DFT results

| Crystal | Space group | System | Method | Remark | Result |
|---|---|---|---|---|---|
| interstitial H in amorphous In-Al-Zn-O with an In:Al:Zn atomic ratio of 3:1:2 | - | defect charge 0, Zn–H bond of 1.75 Å, H to nearest O 2.51 Å | r²SCAN | a learned potential made the glass | QTAIM charge of H -0.16 e |
| interstitial H in amorphous In-Hf-Zn oxide (In:Hf:Zn = 3:1:2) | - | charge 0, with H bonded to Zn at 1.80 Å, Zn at 1.82 Å, and 2.26 Å from the nearest O | r²SCAN | a learned potential made the glass | QTAIM charge of H -0.17 e |
| Ta4N5 | I4/m | H migration by the interstitial mechanism, at the highest saddle for diffusion in three dimensions, H next to 2 N | r²SCAN | - | QTAIM atomic charge q(H) 0.29 e; H Bader volume 1.4 Å³ |
| NiSi2 | Fm-3m | interstitial H, another low site, H next to 1 Ni and 2 Si, 1.39 Å from the nearest ideal Si site | r²SCAN | - | QTAIM atomic charge q(H) -0.67 e; H Bader volume 4.9 Å³ |
| one hydrogen atom introduced into the amorphous Ru72B28 structure | - | single supercell, lowest-energy position, d(Ru) = 1.80, 1.91, 1.98, 2.07 Å | r²SCAN | a learned potential made the glass | Bader charge QB of hydrogen -0.17 e; approx. partial volume V_H 1.5 Å³; largest shift in a host atom's position (one boron atom) 0.05 angstrom |